[HSE12s] Pt8In (I4/mmm), (100) surface, 4.2 Å film: workfunction = 5.08 eV
[DFT (PBEsol)] HfTiNi2Si2 (Pmn21), (100) surface, 5.5 Å film: workfunction = 4.50 eV